First-principles data

Fe3ZrGe2 (space group P6/mmm, No. 191) by DFT (r2SCAN) => ρ 7.66 g/cm³, energy relative to the most stable decomposition products 84 meV atom⁻¹, E_coh 4.83 eV atom⁻¹, electronic DOS g(EF) 0.24 per eV per atom
W5Ta6Ti (space group Immm, No. 71) by DFT (r2SCAN) => ρ 16.81 g/cm³, energy relative to the most stable decomposition products 13 meV atom⁻¹, E_coh 7.77 eV atom⁻¹, electronic DOS g(EF) 0.80 per eV per atom
ZnAl2SnN4 (space group I-42m) by DFT (r2SCAN) => ρ 5.16 g/cm³, energy relative to the most stable decomposition products 33 meV atom⁻¹, E_coh 4.71 eV atom⁻¹
AgH7C5O2 (space group P2_1/c, No. 14) by r²SCAN+rVV10 => ρ 2.64 g/cm³, energy relative to the most stable decomposition products 188 meV atom⁻¹, E_coh 4.55 eV atom⁻¹
InTmRa2Se5 (space group Cmc2_1, No. 36) by r²SCAN+rVV10 => ρ 6.75 g/cm³, energy relative to the most stable decomposition products -2 meV atom⁻¹
Pt4Ce3 (space group R-3, No. 148) by DFT (r2SCAN) => ρ 12.83 g/cm³, energy relative to the most stable decomposition products 4 meV atom⁻¹, E_coh 6.13 eV atom⁻¹, electronic DOS g(EF) 1.30 per eV per atom
V2P3O10 (space group P2_1/m, No. 11) by r²SCAN+rVV10 => ρ 3.42 g/cm³, energy relative to the most stable decomposition products 24 meV atom⁻¹, E_coh 5.75 eV atom⁻¹
In2BaF8 (space group C2/m, No. 12) by DFT (r2SCAN) => ρ 6.07 g/cm³, energy relative to the most stable decomposition products -5 meV atom⁻¹, E_coh 4.48 eV atom⁻¹